PW91 predicts that tetragonal Al5CuMoW (space group P4/mmm) has a volume of 14.8 Å3/atom.